At the optB88-vdW//rev-vdW-DF2 level, the reaction SiHBr2* → SiHBr* + Br* on Si-terminated tetragonal MoSi2(112) (remark: the same calculation in rev-vdW-DF2 missed its lab check; the saddle is mainly another motion than the bond's breaking) shows a forward activation barrier from the adsorbed reactant of 0.25 eV.
According to PW6B95-D3(BJ)//ωB97X-D3(BJ), the gas-phase formation of AlHCl₂ and BH₂Cl from AlCl₃ and BH₃ via ligand exchange (remark: not checked against measurements) has a 298 K reaction enthalpy of 42.8 kJ mol⁻¹.
At the r²SCAN level, interstitial H in amorphous InGaZnO4 (cooled at 270 K/ps) (charge +1, as a hydroxyl whose O is bonded to Zn at 2.09 Å, In at 2.28 Å, In at 2.52 Å, with the next O 1.92 Å from H) (remark: a learned potential made the glass; this method's wavenumbers just missed their lab check) shows an O-H stretching mode frequency (harmonic) of 3516 cm⁻¹, a R_O-H of 0.977 Å and a QB(H) of 0.59 e.
According to harmonic transition-state theory on optB88-vdW//rev-vdW-DF2, hfac* + H₂O₂* → Hhfac* + OOH* on Ir(111) (Hhfac: hexafluoroacetylacetone (enol), hfac: hexafluoroacetylacetonate) (remark: the same calculation in rev-vdW-DF2 missed its lab check on barriers) has a log10(k_rev/s⁻¹) at 300 °C, per site at unit coverages of 12.7.
According to r²SCAN, an O atom (bonded to 2 In and 2 Zn; 2.87 Å from the defect) at an O vacancy (charge 0; the missing O was bonded to 2 In and 1 Zn; nearest metals Zn at 1.6 Å, In at 1.9 Å, In at 2.3 Å, Zn at 2.7 Å and Zn at 3.1 Å) in amorphous indium zinc oxide with an atomic In:Zn ratio of 1:3 (remark: such values missed their lab check; a learned potential made the glass; it may ionize in a larger cell) has a ¹⁷O quadrupole coupling constant (C_Q) of -2.35 MHz and an asymmetry parameter η of the electric field gradient tensor of 0.52.
At the ωB97M-V/SMD//B3LYP-D4 level, the Si-N cleavage reaction in the SiN_x wet etch by aqueous H₃PO₄ (model cluster Si(OH)₃-NHSiF₃) (with 3 extra explicit water molecules and 1 M etchant, via an associative route) (remark: this method missed its lab check) shows an electronic energy of INT3 (adduct) relative to the separated reactants of -25.3 kJ mol⁻¹, an electronic energy of the fourth transition state relative to the separated reactants (Si-N breaks and 2 H transfers) of -8.2 kJ/mol and an electronic energy of the post-reaction complex with respect to the separated reactants of -80.8 kJ mol⁻¹.
According to transition-state theory on HSE06-D3(BJ)//r2SCAN+rVV10, the reaction O-H* + InMe3 → O-InMe2* + CH4 (InMe3 = trimethylindium) on a-HfO₂ (6.7 OH/nm²) (1.19 nm² supercell, gas pressure 10 Pa) (remark: not checked against measurements; one patch of a glass that a learned potential made) has a −kB d ln k_des/d(1/T) of the gaseous product at 250 °C of 0.02 eV and a log10[k_des(product) (s⁻¹)] at 250 °C of 12.7.
According to LAK with a full core hole on r2SCAN geometries, an O atom (neighbours In at 2.16 Å (which has 5 O), In at 2.27 Å (5 O), In at 2.29 Å (6 O), In at 2.38 Å (6 O); 2.02 Å from the defect) at an O vacancy (charge +2; the missing O was bonded to 3 In and 1 Ga; nearest metals In at 2.0 Å, In at 2.4 Å, In at 2.7 Å, Ga at 2.9 Å and In at 3.2 Å) in amorphous InGaZnO_x (In/Ga/Zn molar ratio 4/2/3) (broadening of 1 eV, energy axis shifted so the ZnO peak matches experiment) (remark: not checked against measurements; a learned potential made the glass) has a σ_peak (O K-edge absorption, 1st of 2 peaks) of 1.03 Mb and a peak absorption cross section at the oxygen K edge (2nd peak out of 2) of 0.61 Mb.
At the RPBE//rev-vdW-DF2 level, the (213) surface plane of Al₃Ti (titanium trialuminide) (space group No. 139) (outer planes as cut: Al/Ti/Al/Al at depths of 0.0/0.4/0.7/1.1 Å, axes: 3.8 × 3.8 × 8.6 Å) (remark: not checked against measurements) shows a WF of 4.04 eV.
According to rev-vdW-DF2//r2SCAN+rVV10, atomic F adsorbed on amorphous Si2N2O with 1.7 NH2, 3.4 OH and 3.4 NH per nm² (adsorbate density 0.85 nm^-2) (remark: not checked against measurements; one small patch, and a learned potential made the glass; the surface is metastable, as it has a lower form; a bond of the surface opens) has an adsorbate binding energy Eb (more negative = stronger binding) of -3.56 eV and an E(adsorbate/surface) − E(surface) − ½E(F₂) of -2.39 eV.
At the HSE06 on r2SCAN geometries level, a Zn atom (neighbours O at 1.94, 2.01, 2.05 and 2.19 Å; H at 1.78 Å; nearest metal Ga at 2.90 Å; 1.78 Å from the defect) at interstitial H (charge 0; as H on metal; nearest metals Zn at 1.8 Å, Ga at 2.2 Å, In at 3.2 Å, In at 3.3 Å and Ga at 3.3 Å) in amorphous InGaZnO_x (In/Ga/Zn molar ratio 1/2/1) (remark: a learned potential made the glass; the structure isn't a minimum in HSE06; this form is never the stable one in HSE06) shows a s-channel spin population in the atom's projector augmented-wave sphere of -0.010 electrons, a p contribution to the atom's net spin in its projector augmented-wave (PAW) sphere of 0.008 electrons and a d spin density integrated over the atom's PAW sphere of 0.046 electrons.
At the transition-state theory with Eckart tunneling on ωB97M-V//ωB97X-D3(BJ) level, the gas-phase abstraction Zn(C2H5)2 + CH3 → Zn(CH3CH)(C2H5) + CH4 shows a log₁₀[k∞(100 °C)/(cm³ molec⁻¹ s⁻¹)] of -18.1, a log₁₀[k∞(200 °C)/(cm³ molec⁻¹ s⁻¹)] of -17.1, a log₁₀[k∞(300 °C)/(cm³ molec⁻¹ s⁻¹)] of -16.4 and a log₁₀[k∞(400 °C)/(cm³ molec⁻¹ s⁻¹)] of -15.8.
According to r²SCAN, a-In-Ga-Zn-O (In:Ga:Zn = 1:4:1) containing an F_i defect (fluoride site in the -1 state, F bound to 2 Ga (1.96, 2.11 Å), EF at the CB edge, ref. ½F₂) (remark: a learned potential made the glass; not checked against measurements; one site in one model) has a formation energy in charge state -1 of -3.07 eV.
According to ωB97X-D3(BJ), gaseous In(OiPr)2⁺ (singlet, cation of: diisopropoxoindium) (remark: the ion is at best metastable) has an In(center)–O(ligand) distance of 1.902 Å and an angle between two In–O bonds of 175 °.
According to LAK on r2SCAN geometries, an O atom (bonded to 4 In; 2.98 Å from the defect) at an O vacancy (charge 0; the missing O was bonded to 3 In; nearest metals In at 1.7 Å, In at 2.1 Å, In at 2.1 Å, In at 3.1 Å and In at 3.6 Å) in amorphous InGaZnO_x (In/Ga/Zn molar ratio 10/1/1) (remark: such values missed their lab check; a learned potential made the glass) has a ¹⁷O quadrupole coupling constant (C_Q) of -1.38 MHz.
According to RPBE//rev-vdW-DF2, PO on MnP-type RhSi(011), Si-terminated, in the b < a < c axis setting (remark: the same calculation in rev-vdW-DF2 missed its lab check) has a ΔE_form with H₂O, PH₃ and H₂ gases as the energy reference of -0.83 eV.